DFT results

formula & space group & functional & remark & result \\
\hline
AlSr₂SbO₆ & Fm-3m & r2SCAN & - & shear modulus 118 GPa; modulus of elasticity 290 GPa \\
mullite-type Bi₂Al₄O₉ (010)/cubic CaF₂ (110) interface & - & r²SCAN+rVV10 with HSE06 band edges & - & E_v(film) - E_v(substrate) 2.08 eV; E_c(film) - E_c(substrate) -3.55 eV \\
K (110)–Ti-terminated 211 MAX-structured Ti₂AlN (0001) interface & - & r²SCAN+rVV10 & - & separation work 1.16 J m⁻²; work of adhesion (lesser of the work of separation and twice the metal surface energy) 0.265 J m⁻²; Young–Dupré contact angle 0 °; interfacial distance 3.24 Å \\
fluorite ThO₂ (111) covered by MAX-phase Ti₂AlN (0001) & - & r²SCAN+rVV10 with HSE06 band edges & this method failed a lab check: a barrier's change between two metals on one substrate & Schottky barrier to the conduction band 1.10 eV; Schottky barrier to the valence band 4.93 eV \\
I-43d Bi4Si3O12(100) on I-42d SiO2(110), fit 2 & - & r²SCAN+rVV10 & - & ideal work of separation (W_sep) 0.950 J m⁻²; shortest distance across the interface 1.61 Å; interface dipole potential step ΔV -0.238 eV \\
β′-NbRu (101) on top of half-Heusler YNiSb (110), coincidence cell 2 & - & r²SCAN+rVV10 & this method failed a lab check: work of separation & ideal work of separation (W_sep) 2.77 J m⁻² \\
hexagonal AlN (11-20)/tetragonal CuInSe₂ (101) interface & - & r²SCAN+rVV10 with HSE06 band edges & - & E_v(film) - E_v(substrate) -1.39 eV; E_c(film) - E_c(substrate) 3.51 eV \\
scheelite CaWO₄ (001) on top of tetragonal Zr₃GeO₈ (001) & - & r²SCAN+rVV10 & - & ideal work of separation (W_sep) 2.28 J m⁻²; shortest distance across the interface 2.20 Å; interface dipole potential step ΔV -0.153 eV \\
Cr (110)–Ta-terminated TaN (10−12) (tungsten carbide type) interface & - & r²SCAN+rVV10 & - & separation work 3.67 J m⁻²; work of adhesion (lesser of the work of separation and twice the metal surface energy) 3.67 J m⁻²; Young–Dupré contact angle 80.2 °; interfacial distance 2.15 Å \\
YOBr/In2Se3-oct bilayer & - & r²SCAN+rVV10 with HSE06 band edges & - & E_c(top layer) - E_c(bottom layer) 3.24 eV \\
InSe (0001) [P6₃/mmc]/rhombohedral SrZrN₂ (10-14) interface & - & r²SCAN+rVV10 with HSE06 band edges & - & E_v(film) - E_v(substrate) -1.18 eV; E_c(film) - E_c(substrate) -1.20 eV \\
face-centered cubic Ag (111) on top of tetragonal BaS₃ (001), coincidence cell 3 & - & r²SCAN+rVV10 & - & shortest distance across the interface 2.53 Å; interface dipole potential step ΔV -0.203 eV \\
monoclinic TaSe₃ (10-1) on top of chalcopyrite MgGeAs₂ (100) & - & r²SCAN+rVV10 & this method failed a lab check: work of separation & ideal work of separation (W_sep) 0.330 J m⁻² \\
In2Se3-oct/BiTeCl bilayer & - & r²SCAN+rVV10 & - & interface binding energy 10.2 meV Å⁻²; interlayer distance 3.35 Å; potential step due to the interface dipole 0.0536 eV \\
tetragonal PdSe (001) covered by cubic ScAs (100) & - & r²SCAN+rVV10 with HSE06 band edges & this method failed a lab check: a barrier's change between two metals on one substrate & Schottky barrier to the conduction band 0.252 eV; Schottky barrier to the valence band 0.656 eV \\
P-3m1 ZrS2(0001) on Fm-3m Rb2SnCl6(111) & - & r²SCAN+rVV10 & - & ideal work of separation (W_sep) 0.266 J m⁻²; shortest distance across the interface 3.62 Å; interface dipole potential step ΔV 0.123 eV \\
F-43m GaAs(110) on P21/c Ca3WO6(001), fit 4 & - & r²SCAN+rVV10 & - & ideal work of separation (W_sep) 1.12 J m⁻²; shortest distance across the interface 1.89 Å; interface dipole potential step ΔV 2.15 eV \\
F-43m CdSe(110) on P42/mnm MgF2(101), fit 2 & - & r²SCAN+rVV10 with HSE06 band edges & - & E_v(film) - E_v(substrate) 4.53 eV; E_c(film) - E_c(substrate) -3.71 eV \\
orthorhombic GeSe (100)/orthorhombic MgB₄ (001) interface, coincidence cell 2 & - & r²SCAN+rVV10 with HSE06 band edges & - & E_v(film) - E_v(substrate) -0.586 eV; E_c(film) - E_c(substrate) 0.0715 eV \\
cubic Laves phase ScNi₂ (111) on top of tetragonal SnO₂ (100), coincidence cell 3 & - & r²SCAN+rVV10 & - & shortest distance across the interface 1.90 Å; interface dipole potential step ΔV -2.03 eV \\
P42/mnm MoO2(101) on R-3m Bi2Te2S(0001) & - & r²SCAN+rVV10 & this method failed a lab check: work of separation & ideal work of separation (W_sep) 0.606 J m⁻² \\
hexagonal Zn (0001) on top of cubic MgPd (110) & - & r²SCAN+rVV10 & - & ideal work of separation (W_sep) 1.84 J m⁻²; shortest distance across the interface 2.54 Å; contact potential difference 0.0602 eV \\
hexagonal MoS₂ (0001) on top of cubic Rb₂O (111) & - & r²SCAN+rVV10 & - & ideal work of separation (W_sep) 0.408 J m⁻²; shortest distance across the interface 3.31 Å; interface dipole potential step ΔV 2.94 eV \\
SnSb₂Te₄/MoSe₂ bilayer & - & r²SCAN+rVV10 with HSE06 band edges & this method failed a lab check: barrier for holes & E_v(bottom layer) - E_v(top layer) -0.601 eV \\
kesterite Cu₂ZnGeTe₄ (001)/cubic MgSe (100) interface & - & r²SCAN+rVV10 with HSE06 band edges & - & E_v(film) - E_v(substrate) 0.789 eV; E_c(film) - E_c(substrate) -1.36 eV \\
monoclinic YNbO₄ (010) on top of trigonal CaMg₂As₂ (0001) & - & r²SCAN+rVV10 & - & ideal work of separation (W_sep) 0.735 J m⁻²; shortest distance across the interface 2.02 Å; interface dipole potential step ΔV -0.257 eV \\
bilayer CuI & - & r²SCAN+rVV10 & - & work of adhesion (W_ad) 0.251 J m⁻²; tangential interface stiffness (K_t) 9.25 GPa/nm; interlayer gap between outermost atomic planes 3.39 Å \\
interface between InW and ZrO₂ & - & r2SCAN & a learned potential made the glass; this method failed a lab check: effective work function on HfO₂ & Φ_m,eff 4.04 eV \\
Ag (111)–orthorhombic perovskite-structured LaScO₃ (010) interface & - & r²SCAN+rVV10 & - & interfacial distance 2.09 Å \\
GaP0.8125Sb0.1875/Al0.875Ga0.125As0.875P0.125 on GaAs(001) & - & HSE06 + SOC & - & E_c(second layer) - E_c(first layer) -0.0610 eV; E_v(first layer) - E_v(second layer) 0.562 eV; theoretical band gap of the first layer 1.46 eV; theoretical band gap of the second layer 1.96 eV \\
fcc Au (111) on top of hexagonal La (0001), coincidence cell 2 & - & r²SCAN+rVV10 & - & ideal work of separation (W_sep) 3.07 J m⁻²; shortest distance across the interface 2.93 Å; contact potential difference 1.99 eV \\
hexagonal Mg (0001) on top of hexagonal Ta₃AlC₂ (0001) & - & r²SCAN+rVV10 & - & ideal work of separation (W_sep) 3.41 J m⁻²; shortest distance across the interface 3.02 Å; contact potential difference -1.21 eV \\